Computed values

w-AlN, $\mathrm{Zn_{Al}}$–$\mathrm{O_{N}}$ complex, charge +1, spin 1/2, about Cs symmetry, nucleus: N with 3 Al at 1.86 to 1.90 Å and 1 Zn at 1.92 Å, 3.26 Å from the atom with the most spin, mean of 2 alike | r2SCAN on HSE06 geometries | quadrupole coupling eQVzz/h of ¹⁴N 1.43 MHz | net spin on the atom (in its Voronoi cell) 0.101 electrons